{"formula": "Mn + Cd system (two neutral atoms in free space)", "case": "lowest-energy electronic solution found, classical scattering integral over the repulsive part of the pair potential, energy as ECM", "xc": "scalar-relativistic CCSD(T)", "remark": "not checked against measurements; less sure, as one determinant describes the pair poorly", "transport cross section at 100 eV [Å²]": 4.38, "transport cross section at 300 eV [Å²]": 2.61, "transport cross section at 1000 eV [Å²]": 1.41, "transport cross section at 3000 eV [Å²]": 0.754}
{"formula": "an isolated pair of neutral Sn and Te atoms", "case": "lowest electronic state found, classical scattering by the repulsive part of the potential, by centre-of-mass energy", "xc": "scalar-relativistic PBE0", "remark": "not checked against measurements", "transport cross section at 100 eV [Å²]": 5.63, "transport cross section at 300 eV [Å²]": 3.67, "transport cross section at 1000 eV [Å²]": 2.10, "transport cross section at 3000 eV [Å²]": 1.12}
{"formula": "Kr + Ag system (two neutral atoms in free space)", "case": "lowest-energy electronic solution found, classical scattering integral over the repulsive part of the pair potential, energy as ECM", "xc": "scalar-relativistic MP2", "remark": "not checked against measurements; less sure, as one determinant describes the pair poorly", "transport cross section at 1000 eV [Å²]": 1.72, "transport cross section at 3000 eV [Å²]": 0.894}
{"formula": "As + Pd system (two neutral atoms in free space)", "case": "lowest-energy electronic solution found, classical scattering integral over the repulsive part of the pair potential, energy as ECM", "xc": "scalar-relativistic MP2", "remark": "not checked against measurements", "transport cross section at 100 eV [Å²]": 4.38, "transport cross section at 300 eV [Å²]": 2.87, "transport cross section at 1000 eV [Å²]": 1.57, "transport cross section at 3000 eV [Å²]": 0.832}
{"formula": "He + La system (two neutral atoms in free space)", "case": "lowest-energy electronic solution found, classical scattering integral over the repulsive part of the pair potential, energy as ECM", "xc": "scalar-relativistic PBE0", "remark": "not checked against measurements", "transport cross section at 100 eV [Å²]": 1.96, "transport cross section at 300 eV [Å²]": 0.990, "transport cross section at 1000 eV [Å²]": 0.393, "transport cross section at 3000 eV [Å²]": 0.148}
{"formula": "Sc + Pt system (two neutral atoms in free space)", "case": "lowest-energy electronic solution found, classical scattering integral over the repulsive part of the pair potential, energy as ECM", "xc": "scalar-relativistic CCSD(T)", "remark": "not checked against measurements", "transport cross section at 100 eV [Å²]": 4.15}
{"formula": "C + Ta system (two neutral atoms in free space)", "case": "lowest-energy electronic solution found, classical scattering integral over the repulsive part of the pair potential, energy as ECM", "xc": "scalar-relativistic MP2", "remark": "not checked against measurements", "transport cross section at 100 eV [Å²]": 2.56, "transport cross section at 300 eV [Å²]": 1.56, "transport cross section at 1000 eV [Å²]": 0.779, "transport cross section at 3000 eV [Å²]": 0.365}
{"formula": "Y + Cd system (two neutral atoms in free space)", "case": "lowest-energy electronic solution found, classical scattering integral over the repulsive part of the pair potential, energy as ECM", "xc": "scalar-relativistic Hartree-Fock", "remark": "not checked against measurements", "transport cross section at 100 eV [Å²]": 5.13, "transport cross section at 300 eV [Å²]": 3.18, "transport cross section at 1000 eV [Å²]": 1.81, "transport cross section at 3000 eV [Å²]": 0.957}
{"formula": "Be + Zr system (two neutral atoms in free space)", "case": "lowest-energy electronic solution found, classical scattering integral over the repulsive part of the pair potential, energy as ECM", "xc": "scalar-relativistic Hartree-Fock", "remark": "not checked against measurements", "transport cross section at 100 eV [Å²]": 2.31, "transport cross section at 300 eV [Å²]": 1.22, "transport cross section at 1000 eV [Å²]": 0.528, "transport cross section at 3000 eV [Å²]": 0.209}
{"formula": "Mg + I system (two neutral atoms in free space)", "case": "lowest-energy electronic solution found, classical scattering integral over the repulsive part of the pair potential, energy as ECM", "xc": "scalar-relativistic LDA", "remark": "not checked against measurements", "transport cross section at 100 eV [Å²]": 3.94, "transport cross section at 300 eV [Å²]": 2.31, "transport cross section at 1000 eV [Å²]": 1.17, "transport cross section at 3000 eV [Å²]": 0.548}
{"formula": "Cd + Sb system (two neutral atoms in free space)", "case": "lowest-energy electronic solution found, classical scattering integral over the repulsive part of the pair potential, energy as ECM", "xc": "scalar-relativistic LDA", "remark": "not checked against measurements", "transport cross section at 100 eV [Å²]": 5.39, "transport cross section at 300 eV [Å²]": 3.55, "transport cross section at 1000 eV [Å²]": 2.01, "transport cross section at 3000 eV [Å²]": 1.09}
{"formula": "P + Zn system (two neutral atoms in free space)", "case": "lowest-energy electronic solution found, classical scattering integral over the repulsive part of the pair potential, energy as ECM", "xc": "scalar-relativistic PBE0", "remark": "not checked against measurements", "transport cross section at 100 eV [Å²]": 3.03, "transport cross section at 300 eV [Å²]": 1.79, "transport cross section at 1000 eV [Å²]": 0.931, "transport cross section at 3000 eV [Å²]": 0.435}